Computed values

| Crystal | Space group | Method | Incompressibility [GPa] |
|---|---|---|---|
| Rh2FeSb | I4/mmm | r²SCAN | 197 |
| CuNi6Ru | P4/mmm | r²SCAN | 212 |